Calculated properties

Q: What does rVV10 give for GeY3SbS7 (space group P3m1)?
A: The density ρ is 3.814 g/cm3, the ⟨d_NN⟩ is 2.707 Å, the cell parameter a is 4.003 Å, the c is 21.50 Å and the average Y-site bond length (6 nearest neighbors) is 2.780 Å.

Q: What does rev-vdW-DF2 give for ZnSnO2 (space group P4mm)?
A: The density ρ is 5.195 g/cm3, the ⟨d_NN⟩ is 2.073 Å, the cell parameter a is 3.882 Å, the c is 4.583 Å and the average Zn-site bond length (4 nearest neighbors) is 2.017 Å.

Q: What does PBE give for Ga (gallium) (space group Fm-3m)?
A: The density ρ is 6.149 g/cm3, the ⟨d_NN⟩ is 2.986 Å, the cell parameter a is 4.223 Å and the average Ga-site bond length (12 nearest neighbors) is 2.986 Å.
Measurements on Ga (orthorhombic, Cmce) find a density of 5.904 g/cm³.

Task: estimate the PBEsol result for Ga2AlAs3 (space group P-4m2) (P-4m2 order with 22% unlike pairs).
Answer: density ρ 4.705 g/cm3, ⟨d_NN⟩ 2.462 Å, cell parameter a 4.025 Å and c 17.04 Å

Task: estimate the PBEsol result for Ga3AlN4 (space group P-43m) (+1.6% equibiaxial strain in (001)).
Answer: density ρ 5.372 g/cm3, ⟨d_NN⟩ 1.924 Å, minimum distance from N to its nearest neighbors 1.905 Å, distance from N to its farthest first-shell neighbor 1.957 Å and strain along the (001) plane normal -1.791 %

Q: What does PBE give for Na4HgTl3 (space group P-4m2)?
A: The density ρ is 6.884 g/cm3, the ⟨d_NN⟩ is 3.266 Å, the cell parameter a is 5.342 Å, the c is 7.656 Å and the average Hg-site bond length (8 nearest neighbors) is 3.260 Å.

Task: estimate the r2SCAN result for ZrWSi4 (space group P2).
Answer: density ρ 7.239 g/cm3, ⟨d_NN⟩ 2.563 Å, cell parameter a 4.811 Å, b 6.615 Å, c 8.377 Å and β (conventional cell) 90.83 degrees

Q: What does PBE give for Cs2SeBr6 (cesium hexabromoselenate) (space group Fm-3m)?
A: The density ρ is 3.969 g/cm3, the ⟨d_NN⟩ is 2.909 Å, the cell parameter a is 11.13 Å and the average Cs-site bond length (12 nearest neighbors) is 3.939 Å.

Q: What does r2SCAN give for Ga2AlN3 (space group C2/m)?
A: The density ρ is 6.400 g/cm3, the ⟨d_NN⟩ is 2.062 Å, the cell parameter a is 9.311 Å, the b is 4.160 Å, the c is 5.888 Å and the β (conventional cell) is 108.5 degrees.

Q: What does rev-vdW-DF2 give for SbBN2 (space group Cmm2)?
A: The density ρ is 5.246 g/cm3, the ⟨d_NN⟩ is 1.621 Å, the cell parameter a is 2.807 Å, the c is 5.862 Å and the average Sb-site bond length (3 nearest neighbors) is 2.147 Å.

Q: What does PBE+D3(BJ) give for BiNbP2I2 (space group P2/m)?
A: The density ρ is 6.243 g/cm3, the ⟨d_NN⟩ is 2.636 Å, the cell parameter a is 6.176 Å, the b is 3.780 Å, the c is 7.121 Å and the β (conventional cell) is 98.83 degrees.

Task: estimate the PBEsol result for Mg2ZrGeO6 (space group Pmm2).
Answer: density ρ 4.046 g/cm3, ⟨d_NN⟩ 1.902 Å, cell parameter a 3.718 Å, b 7.259 Å, c 4.691 Å and average Ge-site bond length (5 nearest neighbors) 1.862 Å

Task: estimate the PBEsol result for SnSi5 (space group I-4m2).
Answer: density ρ 3.240 g/cm3, ⟨d_NN⟩ 2.404 Å, cell parameter a 3.966 Å, c 16.89 Å and average Sn-site bond length (4 nearest neighbors) 2.545 Å

Q: What does PBE give for GaAlP2 (space group P3m1)?
A: The density ρ is 3.155 g/cm3, the ⟨d_NN⟩ is 2.382 Å, the cell parameter a is 3.884 Å, the c is 6.390 Å and the average P-site bond length (4 nearest neighbors) is 2.385 Å.

Q: What does PBEsol give for AlTaO4 (aluminum tantalate) (space group Cmc2_1)?
A: The density ρ is 6.342 g/cm3, the ⟨d_NN⟩ is 1.841 Å, the cell parameter a is 3.624 Å, the b is 15.95 Å, the c is 4.927 Å and the average Al-site bond length (7 nearest neighbors) is 2.216 Å.
Experiment gives AlTaO4 (alumotantite, Pbcn) a density of 7.47 g/cm³.

Task: estimate the PBEsol result for La3Y3TaNbSe14 (space group P1).
Answer: density ρ 6.138 g/cm3, ⟨d_NN⟩ 2.670 Å, cell parameter a 8.083 Å, b 8.128 Å, c 9.203 Å and average distance from the Se site to the atoms in its nearest-neighbour shell 2.771 Å

Q: What does PBEsol give for CuGa2SnN4 (space group P-6m2)?
A: The density ρ is 6.502 g/cm3, the ⟨d_NN⟩ is 1.981 Å, the cell parameter a is 3.373 Å, the c is 9.791 Å and the average Sn-site bond length (5 nearest neighbors) is 2.098 Å.

Q: What does PBEsol give for Ca3AlNbO7 (space group I4mm)?
A: The density ρ is 4.021 g/cm3, the ⟨d_NN⟩ is 2.006 Å, the cell parameter a is 3.836 Å, the c is 19.76 Å and the average distance from the Ca site to the atoms in its nearest-neighbour shell is 2.565 Å.

Q: What does PBEsol give for VOTe (space group Pmn2_1)?
A: The density ρ is 6.428 g/cm3, the ⟨d_NN⟩ is 2.196 Å, the cell parameter a is 3.242 Å, the b is 5.776 Å, the c is 5.367 Å and the average Te-site bond length (2 nearest neighbors) is 2.762 Å.

Q: What does PBE give for MgZnSi (space group P-6m2)?
A: The density ρ is 3.656 g/cm3, the ⟨d_NN⟩ is 2.577 Å, the cell parameter a is 4.160 Å, the c is 10.71 Å and the average Mg-site bond length (12 nearest neighbors) is 2.994 Å.

Task: estimate the LDA result for SnGe6C (space group P3m1).
Answer: density ρ 5.639 g/cm3, ⟨d_NN⟩ 2.289 Å, cell parameter a 3.867 Å, c 12.88 Å and average C-site bond length (4 nearest neighbors) 2.212 Å

Q: What does r2SCAN give for Ga3Al2P5 (space group R3m)?
A: The density ρ is 3.414 g/cm3, the ⟨d_NN⟩ is 2.362 Å, the cell parameter a is 3.860 Å, the c is 47.26 Å and the average P-site bond length (4 nearest neighbors) is 2.364 Å.

Q: What does PBE+D3(BJ) give for hexagonal zinc selenide?
A: The density ρ is 5.309 g/cm3, the ⟨d_NN⟩ is 2.447 Å, the cell parameter a is 3.987 Å, the c is 6.559 Å and the min. NN distance for Zn is 2.447 Å.
In experiments on ZnSe (P63mc), the density is 5.26 g/cm³ (wurtzite, 300 K) and a = 3.98, c = 6.53 Å (wurtzite).

Q: What does r2SCAN give for Sr3HfSn2O9 (space group Cmmm)?
A: The density ρ is 6.708 g/cm3, the ⟨d_NN⟩ is 2.199 Å, the cell parameter a is 5.762 Å, the b is 17.29 Å, the c is 4.090 Å and the average Sn-site bond length (6 nearest neighbors) is 2.037 Å.

Task: estimate the PBE result for Ba3SrO4 (space group Pm-3m) (+1.5% uniaxial strain along [001]).
Answer: density ρ 5.632 g/cm3, ⟨d_NN⟩ 2.732 Å, minimum distance from O to its nearest neighbors 2.732 Å, distance from O to its farthest first-shell neighbor 2.784 Å and average Poisson strain -0.392 %

Q: What does PBE give for Sr2CaZr2O7 (space group I4mm)?
A: The density ρ is 4.714 g/cm3, the ⟨d_NN⟩ is 2.185 Å, the cell parameter a is 4.161 Å, the c is 20.75 Å and the average Zr-site bond length (6 nearest neighbors) is 2.087 Å.

Task: estimate the PBE result for TaAl3 (space group Imm2).
Answer: density ρ 6.623 g/cm3, ⟨d_NN⟩ 2.817 Å, cell parameter a 2.913 Å, b 9.200 Å, c 4.900 Å and average Ta-site bond length (12 nearest neighbors) 2.850 Å
Experimentally, TaAl3 (I4/mmm) has a density of 7.02 g/cm³ (given as specific gravity).

Task: estimate the rev-vdW-DF2 result for ZnCu2SnO5 (space group P3m1).
Answer: density ρ 5.736 g/cm3, ⟨d_NN⟩ 1.966 Å, cell parameter a 3.242 Å, c 12.44 Å and average Cu-site bond length (3 nearest neighbors) 1.895 Å

Task: estimate the PBE result for wurtzite zinc oxide (space group P6_3mc).
Answer: density ρ 5.444 g/cm3, ⟨d_NN⟩ 2.003 Å, cell parameter a 3.287 Å, c 5.306 Å and min. NN distance for Zn 2.003 Å
Experimentally, it has a density of 5.606 g/cm³ (bulk) and a = 3.249, c = 5.206 Å.

Task: estimate the PBEsol result for CrSeO6 (space group P4mm).
Answer: density ρ 3.459 g/cm3, ⟨d_NN⟩ 1.680 Å, cell parameter a 4.861 Å, c 4.611 Å and average Se-site bond length (5 nearest neighbors) 1.740 Å

Q: What does PBEsol give for Ni (nickel) (space group Fm-3m)?
A: The density ρ is 9.373 g/cm3, the ⟨d_NN⟩ is 2.450 Å, the cell parameter a is 3.465 Å and the average Ni-site bond length (12 nearest neighbors) is 2.450 Å.
When it is measured, the density is 8.8 g/cm³ (fcc, 298 K) and a = 3.524 Å (fcc).

Q: What does PBEsol give for Ni3InN (space group Pm-3m) (remark: doubtful)?
A: The density ρ is 9.087 g/cm3.